Calculated properties

r2SCAN run on Hg₃PbTe₄ (P-43m) finished: bulk modulus = 35 GPa